Computed values

compound, space group, system, theory, remark, result
Na2PbI4, Cmmm, -, DFT-LDA, doubtful, ⟨ε_∞⟩ 4.370; directionally averaged long-wavelength refractive index 2.090
YPdZn4, R3m, -, r2SCAN+SOC, -, formation energy -0.41 eV per atom
LaCo2SnSi, I4mm, on the lattice of LaCo2SiGe, HSE06 hybrid DFT, -, computed electronic band gap 0.00 eV
LaNi4Zn, Cmmm, -, MACE-MPA-0 (machine-learned potential), -, formation energy -0.34 eV per atom
MnSnNi10, C2/m, -, PBEsol+DMFT, -, largest persistent d-electron local moment in the paramagnet 3.631 μ_B; max. instantaneous d moment 3.776 μ_B
WC-type RuB, -, -, RPA@r2SCAN, -, formation energy -0.30 eV per atom
CdZn3Se3Te, P3m1, +0.75% uniaxial strain along [11-20], r2SCAN meta-GGA, -, volume 25.7 Å³ per atom
Sr2RuCdO6, C2/m, -, PBEsol+DMFT, -, largest persistent d-electron local moment in the paramagnet 1.453 μ_B; max. instantaneous d moment 2.105 μ_B; m*/m_band 2.244
SrAu2Zn2, I4/mmm, -, WC, -, volume 20.9 Å³ per atom
ScGaN2, Pmmn, -, r2SCAN meta-GGA, -, volume 10.4 Å³ per atom
Mg2CdZn2O5, I-4m2, -, r2SCAN meta-GGA, -, m_h* (harmonic average over directions) 1.079 m₀
CdZn6Se7, R3m, -, r2SCAN meta-GGA, without LO-TO splitting, highest optical phonon frequency at Γ 244 cm⁻¹
NbWS2Te2, P-6m2, -, rVV10, -, softest optical mode frequency at q = 0 (negative if unstable) 25.31 cm⁻¹
LaCuGa2, R-3m, on the lattice of LaAuGa2, HSE12s, without LO-TO splitting, highest optical phonon frequency at Γ 166 cm⁻¹
LaLuCu2O2Te2, P4mm, -, PBEsol+U, -, static dielectric constant κ 20.2
ZrTaV4, F-43m, -, DFT (PBEsol), doubtful, electron-phonon interaction constant lambda 1.374; electronic MFP λ_e (T = 300 K) 0.892 nm